Simulation summary

hexagonal Co (P63/mmc, no. 194), close-packed steps, alternately of type A and type B, between (0001) terraces, stepped (01-18) surface, unreconstructed, one-layer-high steps alternating between two types, terraces 8.5 Å wide, Co coordinated 11-fold within 2.92 Å by GGA-PBEsol → outward displacement from the bulk site (normal to the vicinal surface) 0.04 Å, mean change in its bond lengths from the bulk -0.4 %, centre of its occupied d states (relative to the Fermi level) -2.17 eV, atomic magnetic moment 1.58 μB
amorphous InGaZnO4 of low density (5.53 g/cm³), In atom (neighbours O at 2.05, 2.18, 2.20 and 2.31 Å; nearest metal Zn at 3.04 Å; 1.93 Å from the defect) with the most spin in its sphere at an O vacancy with one H 2.4 Å away (charge 0; as H on metal; the missing O was bonded to 2 In and 1 Zn; the metals nearest to the vacant site are In at 1.9 Å, In at 2.3 Å, Zn at 2.4 Å, In at 3.2 Å and Zn at 3.3 Å) by r²SCAN (remark: not checked against measurements; a learned potential made the glass; this method's Ga and In couplings were 30 to 70% too small in two measured radicals; the isotropic part lacks core polarization; this form is never the stable one in HSE06) → isotropic ¹¹⁵In hyperfine coupling 4706 MHz, principal ¹¹⁵In hyperfine value (smallest in size) 4603 MHz, principal ¹¹⁵In hyperfine value (middle in size) 4604 MHz, principal ¹¹⁵In hyperfine value (largest in size) 4911 MHz